{"compound": "orthorhombic Be18Zr19Te18", "space_group": "Pmm2", "method": "r2SCAN+rVV10", "D_calc [g/cm3]": 5.96, "energy above the convex hull of competing phases [meV per atom]": 55, "E_coh per atom [eV per atom]": 4.88, "DOS at the Fermi level [per eV per atom]": 0.28}
{"compound": "cubic aluminum nitride (AlN)", "space_group": "Pm-3n", "method": "r2SCAN meta-GGA", "modulus of rigidity [GPa]": 81, "Young's modulus (Y) [GPa]": 211, "lab value": "AlN (P63mc): shear modulus = 126 GPa (ceramic, hot-pressed); AlN (phase not stated): Young's modulus = 300 GPa (ceramic, solid-phase sintered)"}
{"compound": "orthorhombic LaHoSiO4Te", "space_group": "Pbcm", "method": "r2SCAN meta-GGA", "cell volume per atom [Å³/atom]": 15.8}
{"compound": "monoclinic ordered SrHf0.5Ti0.5O3 (211)", "space_group": "P21/c", "method": "r2SCAN meta-GGA", "surface energy [J/m²]": 1.35}